DFT results

* TaNiP2 (Pnma), r2SCAN structure, axes b < a < c: r2SCAN+SOC + Boltzmann transport with a constant mean free path (remark: the same calculation in r2SCAN missed its lab check) apparent carrier density from the size of the mean Hall coefficient at 295 K 1.01 ×10²² cm⁻³, Hall mobility at 295 K per nm of mean free path 2.30 cm²/(V s)
* CaRu2P2 (I4/mmm), r2SCAN structure: LAK + Boltzmann transport with a constant mean free path (remark: the same calculation in r2SCAN missed its lab check) apparent carrier density from the size of the mean Hall coefficient at 295 K 16.1 ×10²² cm⁻³, Hall mobility at 295 K per nm of mean free path 0.207 cm²/(V s)
* Chevrel-phase LaMo6S8, structure optimized with r2SCAN: r2SCAN + Boltzmann transport with a constant mean free path (remark: this method missed its lab check; so anisotropic that a polycrystal's value can lie far from the mean) apparent carrier density from the size of the mean Hall coefficient at 295 K 0.407 ×10²² cm⁻³, Hall mobility at 295 K per nm of mean free path 3.12 cm²/(V s)
* B6La (Pm-3m, cubic), structure optimized with r2SCAN: PBEsol + Boltzmann transport with a constant mean free path (remark: the same calculation in r2SCAN missed its lab check) apparent carrier density from the size of the mean Hall coefficient at 295 K 3.63 ×10²² cm⁻³, Hall mobility at 295 K per nm of mean free path 1.05 cm²/(V s)
* CaCu5 (P6/mmm, hexagonal), structure optimized with r2SCAN: r2SCAN + Boltzmann transport with a constant mean free path (remark: this method missed its lab check) apparent carrier density from the size of the mean Hall coefficient at 295 K 4.23 ×10²² cm⁻³, Hall mobility at 295 K per nm of mean free path 1.52 cm²/(V s)
* Al3CaPd2 (P6/mmm, hexagonal), structure optimized with r2SCAN: r2SCAN + Boltzmann transport with a constant mean free path (remark: this method missed its lab check; the bands' parts of the mean Hall coefficient nearly cancel, so unequal scattering could change even its sign) apparent carrier density from the size of the mean Hall coefficient at 295 K 6.62 ×10²² cm⁻³, Hall mobility at 295 K per nm of mean free path 0.540 cm²/(V s)
* Be2Ta3 (P4/mbm, tetragonal), structure optimized with r2SCAN: LAK + Boltzmann transport with a constant mean free path (remark: the same calculation in r2SCAN missed its lab check) apparent carrier density from the size of the mean Hall coefficient at 295 K 4.61 ×10²² cm⁻³, Hall mobility at 295 K per nm of mean free path 1.43 cm²/(V s)
* Li7Sn2 (Cmmm), r2SCAN structure, axes c < a < b: HSE06 + Boltzmann transport with a constant mean free path (remark: the same calculation in r2SCAN missed its lab check; so anisotropic that a polycrystal's value can lie far from the mean) apparent carrier density from the size of the mean Hall coefficient at 295 K 0.468 ×10²² cm⁻³, Hall mobility at 295 K per nm of mean free path 2.52 cm²/(V s)
* LaZn2 (Imma), r2SCAN structure, axes a < c < b: LAK + Boltzmann transport with a constant mean free path (remark: the same calculation in r2SCAN missed its lab check) apparent carrier density from the size of the mean Hall coefficient at 295 K 7.21 ×10²² cm⁻³, Hall mobility at 295 K per nm of mean free path 0.617 cm²/(V s)
* BTa2 (I4/mcm, tetragonal), structure optimized with r2SCAN: LAK + Boltzmann transport with a constant mean free path (remark: the same calculation in r2SCAN missed its lab check; the lattice has imaginary phonons at 295 K in one or more functionals; so anisotropic that a polycrystal's value can lie far from the mean) apparent carrier density from the size of the mean Hall coefficient at 295 K 16.6 ×10²² cm⁻³, Hall mobility at 295 K per nm of mean free path 0.305 cm²/(V s)
* Pt9Sc5Si7 (P-6, hexagonal), structure optimized with r2SCAN: LAK + Boltzmann transport with a constant mean free path (remark: the same calculation in r2SCAN missed its lab check; so anisotropic that a polycrystal's value can lie far from the mean) apparent carrier density from the size of the mean Hall coefficient at 295 K 0.559 ×10²² cm⁻³, Hall mobility at 295 K per nm of mean free path 1.61 cm²/(V s)
* Ir2Y5 (C2/c, monoclinic), crystal structure from r²SCAN, cell edges b, c, a in order of increasing length: r2SCAN+SOC + Boltzmann transport with a constant mean free path (remark: the same calculation in r2SCAN missed its lab check) apparent carrier density from the size of the mean Hall coefficient at 295 K 4.93 ×10²² cm⁻³, Hall mobility at 295 K per nm of mean free path 0.268 cm²/(V s)
* Ge4La3Li4 (Immm, orthorhombic), crystal structure from r²SCAN, cell edges a, b, c in order of increasing length: r2SCAN+SOC + Boltzmann transport with a constant mean free path (remark: the same calculation in r2SCAN missed its lab check; so anisotropic that a polycrystal's value can lie far from the mean) apparent carrier density from the size of the mean Hall coefficient at 295 K 0.795 ×10²² cm⁻³, Hall mobility at 295 K per nm of mean free path 2.18 cm²/(V s)
* NiAs-type IrSn (P6_3/mmc, hexagonal), structure optimized with r2SCAN: r2SCAN+SOC + Boltzmann transport with a constant mean free path (remark: the same calculation in r2SCAN missed its lab check) apparent carrier density from the size of the mean Hall coefficient at 295 K 7.69 ×10²² cm⁻³, Hall mobility at 295 K per nm of mean free path 0.712 cm²/(V s)
* TiNiSi-type AlPdY, r2SCAN-relaxed structure, b < a < c: LAK + Boltzmann transport with a constant mean free path (remark: the same calculation in r2SCAN missed its lab check) apparent carrier density from the size of the mean Hall coefficient at 295 K 3.65 ×10²² cm⁻³, Hall mobility at 295 K per nm of mean free path 0.865 cm²/(V s)
* RhSnZr (P-62c, hexagonal), structure optimized with r2SCAN: PBEsol + Boltzmann transport with a constant mean free path (remark: the same calculation in r2SCAN missed its lab check; so anisotropic that a polycrystal's value can lie far from the mean) apparent carrier density from the size of the mean Hall coefficient at 295 K 0.534 ×10²² cm⁻³, Hall mobility at 295 K per nm of mean free path 3.34 cm²/(V s)
* IrPSr (P2_13, cubic), structure optimized with r2SCAN: r2SCAN+SOC + Boltzmann transport with a constant mean free path (remark: the same calculation in r2SCAN missed its lab check) apparent carrier density from the size of the mean Hall coefficient at 295 K 0.650 ×10²² cm⁻³, Hall mobility at 295 K per nm of mean free path 2.41 cm²/(V s)
* NRe2 (P6_3/mmc, hexagonal), structure optimized with r2SCAN: HSE06 + Boltzmann transport with a constant mean free path (remark: the same calculation in r2SCAN missed its lab check) apparent carrier density from the size of the mean Hall coefficient at 295 K 3.07 ×10²² cm⁻³, Hall mobility at 295 K per nm of mean free path 1.81 cm²/(V s)
* CsCl-type AgLa (Pm-3m, cubic), structure optimized with r2SCAN: r2SCAN + Boltzmann transport with a constant mean free path (remark: this method missed its lab check; the lattice has imaginary phonons at 295 K in one or more functionals) apparent carrier density from the size of the mean Hall coefficient at 295 K 4.44 ×10²² cm⁻³, Hall mobility at 295 K per nm of mean free path 1.16 cm²/(V s)
* Ge2MgY2 (P4/mbm, tetragonal), structure optimized with r2SCAN: r2SCAN+SOC + Boltzmann transport with a constant mean free path (remark: the same calculation in r2SCAN missed its lab check) apparent carrier density from the size of the mean Hall coefficient at 295 K 1.49 ×10²² cm⁻³, Hall mobility at 295 K per nm of mean free path 1.18 cm²/(V s)
* BaAlGe (P-6m2), r2SCAN structure: LAK + Boltzmann transport with a constant mean free path (remark: the same calculation in r2SCAN missed its lab check; the lattice has imaginary phonons at 295 K in one or more functionals; so anisotropic that a polycrystal's value can lie far from the mean) apparent carrier density from the size of the mean Hall coefficient at 295 K 4.79 ×10²² cm⁻³, Hall mobility at 295 K per nm of mean free path 0.561 cm²/(V s)
* hexagonal HfPRu, structure optimized with r2SCAN: HSE06 + Boltzmann transport with a constant mean free path (remark: the same calculation in r2SCAN missed its lab check; so anisotropic that a polycrystal's value can lie far from the mean) apparent carrier density from the size of the mean Hall coefficient at 295 K 1.35 ×10²² cm⁻³, Hall mobility at 295 K per nm of mean free path 2.39 cm²/(V s)
* AlNTi2 MAX phase, structure optimized with r2SCAN: LAK + Boltzmann transport with a constant mean free path (remark: the same calculation in r2SCAN missed its lab check) apparent carrier density from the size of the mean Hall coefficient at 295 K 7.90 ×10²² cm⁻³, Hall mobility at 295 K per nm of mean free path 0.580 cm²/(V s)
* orthorhombic B2Ru, crystal structure from r2SCAN, cell edges a, c, b in order of increasing length: HSE06 + Boltzmann transport with a constant mean free path (remark: the same calculation in r2SCAN missed its lab check) apparent carrier density from the size of the mean Hall coefficient at 295 K 4.05 ×10²² cm⁻³, Hall mobility at 295 K per nm of mean free path 0.677 cm²/(V s)
* LaSn (Cmcm, orthorhombic), r²SCAN meta-GGA geometry, axes labelled b, a, c from longest to shortest: PBEsol + Boltzmann transport with a constant mean free path (remark: the same calculation in r2SCAN missed its lab check; so anisotropic that a polycrystal's value can lie far from the mean) apparent carrier density from the size of the mean Hall coefficient at 295 K 2.60 ×10²² cm⁻³, Hall mobility at 295 K per nm of mean free path 1.06 cm²/(V s)
* Chevrel phase InMo6Se8 (R-3, rhombohedral), structure optimized with r2SCAN: r2SCAN + Boltzmann transport with a constant mean free path (remark: this method missed its lab check; the bands' parts of the mean Hall coefficient nearly cancel, so unequal scattering could change even its sign) apparent carrier density from the size of the mean Hall coefficient at 295 K 7.64 ×10²² cm⁻³, Hall mobility at 295 K per nm of mean free path 0.193 cm²/(V s)
* L21 AlPd2Sc, structure optimized with r2SCAN: PBEsol + Boltzmann transport with a constant mean free path (remark: the same calculation in r2SCAN missed its lab check; the lattice has imaginary phonons at 295 K in one or more functionals) apparent carrier density from the size of the mean Hall coefficient at 295 K 4.29 ×10²² cm⁻³, Hall mobility at 295 K per nm of mean free path 1.51 cm²/(V s)
* LuMo6Se8 (R-3, rhombohedral), structure optimized with r2SCAN: HSE06 + Boltzmann transport with a constant mean free path (remark: the same calculation in r2SCAN missed its lab check; the mean Hall coefficient's sign depends on the scattering that is assumed; so anisotropic that a polycrystal's value can lie far from the mean) apparent carrier density from the size of the mean Hall coefficient at 295 K 1.60 ×10²² cm⁻³, Hall mobility at 295 K per nm of mean free path 0.770 cm²/(V s)
* B2CLuNi2 (I4/mmm, tetragonal), structure optimized with r2SCAN: r2SCAN + Boltzmann transport with a constant mean free path (remark: this method missed its lab check) apparent carrier density from the size of the mean Hall coefficient at 295 K 2.53 ×10²² cm⁻³, Hall mobility at 295 K per nm of mean free path 2.54 cm²/(V s)
* Ca2Cu6P5 (I4/mmm, tetragonal), structure optimized with r2SCAN: PBEsol + Boltzmann transport with a constant mean free path (remark: the same calculation in r2SCAN missed its lab check) apparent carrier density from the size of the mean Hall coefficient at 295 K 1.14 ×10²² cm⁻³, Hall mobility at 295 K per nm of mean free path 1.97 cm²/(V s)
* anti-CdI2-type OTi2, structure optimized with r2SCAN: PBEsol + Boltzmann transport with a constant mean free path (remark: the same calculation in r2SCAN missed its lab check) apparent carrier density from the size of the mean Hall coefficient at 295 K 2.30 ×10²² cm⁻³, Hall mobility at 295 K per nm of mean free path 1.68 cm²/(V s)
* TaRhP (Pnma), r2SCAN structure, axes b < a < c: r2SCAN+SOC + Boltzmann transport with a constant mean free path (remark: the same calculation in r2SCAN missed its lab check) apparent carrier density from the size of the mean Hall coefficient at 295 K 1.89 ×10²² cm⁻³, Hall mobility at 295 K per nm of mean free path 1.96 cm²/(V s)